First-principles data

## cubic MnCoSn2 (Fm-3m), under biaxial strain of -2.4% in the (111) plane, other dimensions fixed
WC results
remark: not the ground state
average DOS within approximately ±0.2 eV of the Fermi level: 0.750 states/eV per atom
Fermi velocity averaged over the Fermi surface: 2.259 10⁵ m/s
spin polarisation near the Fermi level: 51.22 %
largest local magnetic moment (spin contribution): 0.375 μB

## orthorhombic ordered Ba0.5Sr0.5HfO3 (Cmmm), +0.75% uniaxial deformation along [100]
DFT-PBEsol results
longest Ba–neighbour distance in the first coordination sphere: 3.117 angstrom
mean transverse strain ε_trans: -0.132 %